ReW2TaSe8 in #25, -1.6% uniaxial deformation along [001]
functional: PBE+D3(BJ)
lattice constant a: 3.344 Å
lattice constant b: 12.47 Å
lattice constant c: 5.639 Å
density: 9.655 g/cm³
mean distance to the nearest neighbour: 2.530 Å
shortest distance from Se to its first shell of neighbours: 2.511 Å

MoTa5N6 in #162
functional: PBE
lattice constant a: 5.043 Å
lattice constant c: 5.874 Å
density: 13.92 g/cm³
mean distance to the nearest neighbour: 2.229 Å

BiSbTe3, two-dimensional (2D) nanosheet
functional: PBE
lattice constant a: 4.370 Å
mean distance to the nearest neighbour: 3.081 Å
height between the outermost atoms: 7.496 Å

SnSiC2 in #115
functional: PBE
lattice constant a: 3.327 Å
lattice constant c: 4.762 Å
density: 5.382 g/cm³
mean distance to the nearest neighbour: 1.996 Å
shortest distance from Si to its first shell of neighbours: 1.940 Å
longest distance from Si to its first shell of neighbours: 1.940 Å

Co5Ni4Mn in #156, +3% uniaxial deformation along [1-100]
functional: PBEsol
lattice constant a: 2.500 Å
lattice constant c: 19.73 Å
density: 9.271 g/cm³
mean distance to the nearest neighbour: 2.415 Å
shortest distance from Co to its first shell of neighbours: 2.371 Å
longest distance from Co to its first shell of neighbours: 2.500 Å

Mo4Se5S3 in Cm, +1% uniaxial strain along [010]
functional: r²SCAN+D3(BJ)
lattice constant a: 11.23 Å
lattice constant b: 6.571 Å
lattice constant c: 7.425 Å
density: 6.159 g/cm³
mean distance to the nearest neighbour: 2.451 Å
shortest distance from Mo to its first shell of neighbours: 2.397 Å

SnGe in #166
functional: PBE
lattice constant a: 4.387 Å
lattice constant c: 21.85 Å
density: 5.236 g/cm³
mean distance to the nearest neighbour: 2.661 Å

IrTi3Si4 in #6, ε_biax = -1.6% in the (001) plane
functional: r2SCAN
lattice constant a: 4.837 Å
lattice constant b: 3.700 Å
lattice constant c: 6.354 Å
density: 6.548 g/cm³
mean distance to the nearest neighbour: 2.447 Å
shortest distance from Ir to its first shell of neighbours: 2.447 Å

fully lithiated graphite (LiC6), ε_biax = -3% in the (0001) plane
functional: PBEsol
lattice constant a: 4.180 Å
lattice constant c: 3.667 Å
density: 2.364 g/cm³
mean distance to the nearest neighbour: 1.521 Å
shortest distance from Li to its first shell of neighbours: 2.304 Å
longest distance from Li to its first shell of neighbours: 2.304 Å
expt.: unstrained LiC6 (P6/mmm): a = 4.305 Å (X-ray powder diffraction)

HgCsBr3 in #221, -1% uniaxial deformation along [111]
functional: r2SCAN
lattice constant a: 5.604 Å
density: 5.408 g/cm³
mean distance to the nearest neighbour: 3.031 Å
shortest distance from Hg to its first shell of neighbours: 2.802 Å
longest distance from Hg to its first shell of neighbours: 2.802 Å
mean transverse strain: 0.358 %
expt.: unstrained HgCsBr3 (perovskite, Pm-3m): a = 5.77 Å

tetragonal pentatungsten trisilicide
functional: PBEsol
lattice constant a: 9.597 Å
lattice constant c: 4.938 Å
density: 14.65 g/cm³
mean distance to the nearest neighbour: 2.510 Å
shortest distance from W to its first shell of neighbours: 2.469 Å
longest distance from W to its first shell of neighbours: 3.207 Å
expt.: a = 9.645 Å (tetragonal), density 14.56 g/cm³ (W5Si3-type, D8m, X-ray)

MnCoB2 in Pmn21, +1.6% uniaxial strain along [100]
functional: PBE
lattice constant a: 3.070 Å
lattice constant b: 5.270 Å
lattice constant c: 3.999 Å
density: 6.956 g/cm³
mean distance to the nearest neighbour: 1.974 Å
shortest distance from Mn to its first shell of neighbours: 2.124 Å